Within r²SCAN, an O atom (bonded to 1 In, 1 Ga and 2 Zn; 3.55 Å from the defect) at an O vacancy holding one H (charge +1; as H on metal; the missing O was bonded to 1 In, 1 Ga and 2 Zn; nearest metals Ga at 1.9 Å, Zn at 2.4 Å, Zn at 2.5 Å, In at 2.8 Å and Ga at 3.3 Å) in amorphous phase of InGaZnO₄ (270 K/ps quench) (remark: such values missed their lab check; a learned potential made the glass) is found to have a ¹⁷O C_Q of -1.69 MHz and a quadrupolar asymmetry of 0.23.